DFT results

BiTe2 (C2/m)
functional: r2SCAN+D3(BJ)
mean distance between the Te site and its first-shell neighbors: 2.998 Å

monoclinic Hg3K2Ge2Te8 (No. 5)
functional: PBE
mean distance between the Te site and its first-shell neighbors: 2.693 Å